Simulation summary

DFT-r2SCAN gives ScMgNi10 (Pmmm) an average Sc Bader charge of 1.68 e, an average Mg Bader charge of 1.63 e and an average Ni Bader charge of -0.33 e.
DFT-r2SCAN gives trigonal Hf3TiC2Sb2 (P3m1, No. 156) an average Hf Bader charge of 1.68 e, an average Ti Bader charge of 1.51 e, an average C Bader charge of -2.23 e and an average Sb Bader charge of -1.05 e.
DFT-r2SCAN gives tetragonal Pd15Bi4Sb (P4/mmm, No. 123) an average Pd Bader charge of -0.21 e, an average Bi Bader charge of 0.63 e and an average Sb Bader charge of 0.62 e.
DFT-r2SCAN gives rhombohedral AuTi3S6 (R-3, No. 148) an average Au Bader charge of 0.38 e, an average Ti Bader charge of 1.80 e and an average S Bader charge of -0.96 e.
DFT-r2SCAN predicts that orthorhombic YNiSn2 (Cmcm, No. 63) has an average Y Bader charge of 1.67 e, an average Ni Bader charge of -0.76 e and an average Sn Bader charge of -0.46 e.
DFT-r2SCAN gives orthorhombic YTi3Bi4 (Fmmm, No. 69) an average Y Bader charge of 1.58 e, an average Ti Bader charge of 0.91 e and an average Bi Bader charge of -1.07 e.
r2SCAN+U gives CsCaTiF6 (C2/m) an average Cs Bader charge of 0.95 e, an average Ca Bader charge of 1.68 e, an average Ti Bader charge of 2.21 e and an average F Bader charge of -0.81 e.
r2SCAN+rVV10 predicts that Sr3InP3 (Cmce) has an average Sr Bader charge of 1.44 e, an average In Bader charge of 0.69 e and an average P Bader charge of -1.67 e.